First-principles data

Compound  Space group  Case  Theory  Result
RbLuSe2  R-3m  +4.5% shear strain between [11-20] and [1-100]  PW91  strain energy 5.059 meV atom⁻¹; shear stress σ_s 1.210 GPa
ordered PbZr0.5Ti0.5O3  P4mm, #99  uniaxially strained by +2% along [100]  MACE-MPA-0 (machine-learned potential)  strain energy 1.787 meV atom⁻¹; stress along the uniaxial loading direction (positive for tension) 2.109 GPa
GdCo5  P6/mmm, #191  uniaxially strained by -4.5% along [0001]  SevenNet-0 (machine-learned potential)  strain energy 14.09 meV atom⁻¹; stress along the uniaxial loading direction (positive for tension) -7.021 GPa
BiTeI  -  sheet, +0.75% biaxial strain in its plane  PET-OMAD-S (machine-learned potential)  strain energy 0.574 meV atom⁻¹; mean in-plane stress (σ_xx + σ_yy)/2 (negative in compression) 0.222 N/m
NbW3S7Se  Pm, #6  -1% (001) biaxial strain  PBE+D3(BJ)  strain energy 3.161 meV atom⁻¹; average of the two in-plane principal stresses (tension taken as positive) -2.808 GPa
alpha-cuprous aluminum tetrachloride  -  uniaxially strained by +0.5% along [001]  GGA-PBEsol  strain energy 0.031 meV atom⁻¹; stress along the uniaxial loading direction (positive for tension) 0.072 GPa
Li2GeO3 (lithium metagermanate)  Cmc2_1, #36  +1% (010) biaxial strain, out-of-plane dimension fixed  r²SCAN  strain energy 1.202 meV atom⁻¹; average of the two in-plane principal stresses (tension taken as positive) 1.784 GPa
HfW2MoN4  P-3m1, #164  +3% (10-10) biaxial strain, out-of-plane dimension fixed  MACE-MPA-0 (machine-learned potential)  strain energy 44.80 meV atom⁻¹; average of the two in-plane principal stresses (tension taken as positive) 20.86 GPa
Ba2ScGaO4F2  I4/mmm, #139  +1% (110) biaxial strain, out-of-plane dimension fixed  LDA  strain energy 2.182 meV atom⁻¹; average of the two in-plane principal stresses (tension taken as positive) 3.006 GPa
fluorite-type cobalt disilicide  -  -1.5% (111) biaxial strain, out-of-plane dimension fixed  SevenNet-l3i5 (machine-learned potential)  strain energy 7.561 meV atom⁻¹; average of the two in-plane principal stresses (tension taken as positive) -6.501 GPa
EuPdPtAs2  P4/nmm, #129  +3% (001) biaxial strain, out-of-plane dimension fixed  SevenNet-0 (machine-learned potential)  strain energy 20.55 meV atom⁻¹; average of the two in-plane principal stresses (tension taken as positive) 5.054 GPa
LuGa2AlO6  Cm, #8  +3% (001) biaxial strain, out-of-plane dimension fixed  PET-OMAD-S (machine-learned potential)  strain energy 19.96 meV atom⁻¹; average of the two in-plane principal stresses (tension taken as positive) 8.504 GPa
WS2  -  sheet, +2% biaxial strain in its plane  GGA-PBEsol  strain energy 11.22 meV atom⁻¹; mean in-plane stress (σ_xx + σ_yy)/2 (negative in compression) 3.053 N/m
ordered Y3Sc0.5Al0.5N4  C2/m, #12  +1% (001) biaxial strain, out-of-plane dimension fixed  GGA-PBEsol  strain energy 3.421 meV atom⁻¹; average of the two in-plane principal stresses (tension taken as positive) 4.241 GPa
Ta4NbC5  R-3m  -1% biaxial strain in the (0001) plane  PET-MAD-S 1.6 (machine-learned potential)  strain energy 2.445 meV atom⁻¹; average of the two in-plane principal stresses (tension taken as positive) -3.559 GPa
FeNiP2Br2  Pm, #6  -3.6% (001) biaxial strain, out-of-plane dimension fixed  PET-OMat-S (machine-learned potential)  strain energy 20.92 meV atom⁻¹; average of the two in-plane principal stresses (tension taken as positive) -5.535 GPa